First-principles data

Q: What does HSE06 ΔSCF on r2SCAN+rVV10 geometries give for a surface O atom (bonded to H and Si, and to W of the adsorbate; 0.1 Å above the adsorbate-free surface's top heavy atom) beside the adsorbed product of the step W(CO)6 → W(CO)5* + CO on (101)-oriented α-cristobalite SiO2 with a single-silanol surface concentration of 4.9 × 10¹⁴ cm⁻² (surface coverage 0.61 nm⁻²) (remark: its lab check passed, but had no case like this; the product may have lower forms)?
A: The BE(O 1s) relative to E_vac of the surface prior to adsorption (single-line experimental calibration) is 539.27 eV and the XPS chemical shift of O 1s from the substrate component is 1.32 eV.

Q: What does rev-vdW-DF2 give for the band of the bend of OH bonded to two Hf (mixed with the antisymmetric Hf-O stretch of OH bonded to two Hf; the 5th highest in wavenumber of 5 such; one mode per cell) at the reacting site before the step O-H* + HfCl4 → O-HfCl3* + HCl on hydroxylated m-HfO2(001) with 7.6 bridging OH/nm² (1.1 nm² per periodic cell) (remark: not checked against measurements; less sure, as it couples to atoms that were held)?
A: The infrared band strength per cell for out-of-plane polarisation is 0.1 km/mol.